First-principles data

With r²SCAN+rVV10, we obtain for Sb on Mo's site in 2H-MoTe2 in P63/mmc a Bader charge on Sb for defect charge state q = +1 of 0.40 e, a Bader charge on Sb for defect charge state q = 0 of 0.44 e and a Bader charge on Sb for defect charge state q = -2 of 0.54 e.